DFT results

elpasolite CuNaRb$_2$F$_6$ by HSE06 → magnetization M 0.20 Bohr magnetons per atom
FeMo$_2$Ta$_3$ (No. 123), (110) facet, 4.5 Å thick film by PBEsol → magnetization M 0.00 Bohr magnetons per atom
IrLiF$_6$ (No. 148) by r2SCAN → magnetization M 0.25 Bohr magnetons per atom
Au$_8$V (No. 139), (110) facet, 6.2 Å thick film by r2SCAN (remark: not the ground state) → magnetization M 0.31 Bohr magnetons per atom
Co$_2$Mn$_2$SiGe (No. 187), (11-20) facet, 7.9 Å thick film by HSE06 → magnetization M 1.61 Bohr magnetons per atom
Cu$_6$SrBaO$_8$ (No. 71) by r2SCAN (remark: doubtful) → magnetization M 0.12 Bohr magnetons per atom
BaMnIrAs2 (I-4m2), (100) surface, 3.9 Å film by PBEsol (remark: not the ground state) → magnetization M 0.73 Bohr magnetons per atom
NbTiO$_4$ (No. 51), (100) facet, 7.8 Å thick film by HSE06 → magnetization M 0.17 Bohr magnetons per atom
ErAg2In (Fm-3m), (110) surface, 9.7 Å film by r2SCAN → magnetization M 0.71 Bohr magnetons per atom
copper(II) tantalate (No. 2), (001) facet, 5.9 Å thick film by r2SCAN (remark: not the ground state) → magnetization M 0.11 Bohr magnetons per atom
VNiO$_4$ (No. 12), (001) facet, 6.0 Å thick film by r2SCAN+rVV10 → magnetization M 0.17 Bohr magnetons per atom
Pt4Ni (I4/m), (110) surface, 4.3 Å film by LDA → magnetization M 0.36 Bohr magnetons per atom
Ni$_2$Pd$_3$Fe$_3$Mn$_2$ (No. 99) by HSEsol (remark: not the ground state) → magnetization M 2.09 Bohr magnetons per atom
Ni$_3$Mn (No. 194) by AM05 → magnetization M 1.14 Bohr magnetons per atom [measured: Ni3Mn (Cu3Au type (L1_2), Pm-3m): saturation moment per atom 1.02 μB]
Cu$_5$NiRu$_2$ (No. 156), (11-20) facet, 3.9 Å thick film by PBEsol → magnetization M 0.15 Bohr magnetons per atom
PtCoFe (No. 107) by HSE06 → magnetization M 1.86 Bohr magnetons per atom
VTiHfSe$_6$ (No. 8), sheet, number of layers: 2 by HSE06+D3(BJ) → magnetization M 0.18 Bohr magnetons per atom
MoFe4 (I4/m), (110) surface, 13.5 Å film by r2SCAN (remark: doubtful) → magnetization M 1.90 Bohr magnetons per atom
Ga$_2$IrCr (No. 225), (110) facet, 6.4 Å thick film by HSE06 → magnetization M 0.97 Bohr magnetons per atom
NpAsTe (No. 129), (100) facet, 8.1 Å thick film by r2SCAN (remark: doubtful: the cell isn't fully relaxed) → magnetization M 1.31 Bohr magnetons per atom
V4AgTe8 (F-43m), (001) surface, 10.9 Å film by PBEsol → magnetization M 0.47 Bohr magnetons per atom
NbFe4B2 (Cmmm), (100) surface, 8.4 Å film by PBEsol → magnetization M 0.55 Bohr magnetons per atom
Ga$_4$Co$_5$Cr (No. 123), (110) facet, 8.0 Å thick film by HSE06 → magnetization M 0.99 Bohr magnetons per atom
MnZn (P4/mmm) by SOGGA → magnetization M 1.58 Bohr magnetons per atom
Mg2VO4 (Fd-3m) by BEEF-vdW → magnetization M 0.14 Bohr magnetons per atom
FeCa$_3$N$_3$ (No. 63), (110) facet, 12.8 Å thick film by r2SCAN → magnetization M 0.43 Bohr magnetons per atom
MnFe2Ni (I4/mmm), (100) surface, 3.5 Å film by HISS → magnetization M 3.06 Bohr magnetons per atom
CuMg$_4$O$_5$ (No. 139), (110) facet, 8.4 Å thick film by HSEsol → magnetization M 0.10 Bohr magnetons per atom
Al$_3$NiCoRh (No. 99), (110) facet, 8.2 Å thick film by PBEsol → magnetization M 0.02 Bohr magnetons per atom
CuZn$_3$MnZr (No. 160) by LDA → magnetization M 0.32 Bohr magnetons per atom
Au$_8$Cr (No. 139) by r2SCAN+rVV10 → magnetization M 0.50 Bohr magnetons per atom
MnLiNaBr$_2$Cl$_2$ (No. 6) by LDA → magnetization M 0.71 Bohr magnetons per atom